[r2SCAN ΔSCF] non-crystalline InGaZnO4, In atom (neighbours O at 2.04, 2.08, 2.11, 2.14 and 2.19 Å; nearest metal Ga at 2.93 Å; 3.88 Å from the defect) at an O vacancy (charge +2; the missing O was bonded to 1 In and 2 Ga; nearest metals In at 2.1 Å, Ga at 2.6 Å, Ga at 2.7 Å, Ga at 2.8 Å and Zn at 3.0 Å) (remark: not checked against measurements; a learned potential made the glass; includes a lasting rearrangement of the glass; without the cell's charged background, about 0.2 eV higher per unit of positive charge): In 3d BE shift vs. mean In BE of the defect-free film = -0.17 eV